## tetragonal Sc₂Rh₄CuPtB₂ [I4/mmm]
PET-MAD-S 1.6 (machine-learned potential) results
remark: doubtful: the cell and its end members may not have kept one structure
energy of mixing from ScRh2PtB and ScRh2CuB in the P4/mmm structure: 1.682 meV/atom

## cubic ZrAgSn [F4̄3m]
HSE06 results
lowest optical phonon at the zone centre (negative if imaginary): 151.4 cm⁻¹